{"formula": "tetragonal Ti4W", "sg": "I4/m", "xc": "optB88-vdW", "average DOS within approximately ±0.2 eV of the Fermi level [states/eV per atom]": 1.629}
{"formula": "Ti3Se", "sg": "R-3c", "xc": "DFT (LDA)", "average DOS within approximately ±0.2 eV of the Fermi level [states/eV per atom]": 1.310}
{"formula": "tetragonal La4Ga2O", "sg": "I4/mmm", "xc": "HSE03", "average DOS within approximately ±0.2 eV of the Fermi level [states/eV per atom]": 0.533}
{"formula": "tetragonal Ti2MoCu", "sg": "P4/mmm", "xc": "SCAN", "average DOS within approximately ±0.2 eV of the Fermi level [states/eV per atom]": 0.949, "mean Fermi speed [10⁵ m/s]": 3.282}
{"formula": "AlAgCu2", "sg": "P2/m", "case": "on the lattice of NiAgCu2", "xc": "revTPSS", "average DOS within approximately ±0.2 eV of the Fermi level [states/eV per atom]": 0.284, "mean Fermi speed [10⁵ m/s]": 9.057}
{"formula": "HfCuAl", "sg": "P4/nmm", "xc": "optPBE-vdW", "average DOS within approximately ±0.2 eV of the Fermi level [states/eV per atom]": 0.640}
{"formula": "MgYScPt2", "sg": "I-4m2", "xc": "N12-SX", "average DOS within approximately ±0.2 eV of the Fermi level [states/eV per atom]": 0.556}
{"formula": "hexagonal ZrAuCu4", "sg": "P6/mmm", "xc": "DFT-PBEsol", "average DOS within approximately ±0.2 eV of the Fermi level [states/eV per atom]": 0.515, "VRH shear modulus G [GPa]": 51.32, "Young's modulus (Voigt–Reuss–Hill average) [GPa]": 138.5, "elastic stiffness constant C11 [GPa]": 241.5, "elastic stiffness constant C12 [GPa]": 122.7, "elastic stiffness constant C13 [GPa]": 117.0}
{"formula": "orthorhombic TiV2", "sg": "Cmmm", "xc": "optB88-vdW", "average DOS within approximately ±0.2 eV of the Fermi level [states/eV per atom]": 1.499}
{"formula": "tetragonal Sc2HfCu", "sg": "P4/mmm", "xc": "WC", "average DOS within approximately ±0.2 eV of the Fermi level [states/eV per atom]": 1.017, "mean Fermi speed [10⁵ m/s]": 2.803}
{"formula": "CrB-type HfAl", "sg": "Cmcm", "xc": "hybrid DFT (HSE06)", "average DOS within approximately ±0.2 eV of the Fermi level [states/eV per atom]": 0.435, "mean Fermi speed [10⁵ m/s]": 6.202}
{"formula": "RhPtGe", "sg": "F-43m", "xc": "optB86b-vdW", "average DOS within approximately ±0.2 eV of the Fermi level [states/eV per atom]": 0.370, "mean Fermi speed [10⁵ m/s]": 7.943}